Simulation summary

When Nb3Bi5O15 in #30 is calculated with HSE06 (remark: or more), the largest principal electron effective mass (HSE06) is 50 m₀.